Calculated properties

PET-MAD (a learned potential) gives B hopping along Si²⁺-O-Si⁴⁺ at a thick rough Si(001)/SiO2 interface, model C (across 11: Si-O-Si 135°) with charge +1 an energy change in the hop of -1.04 eV and a migration barrier of 0.918 eV.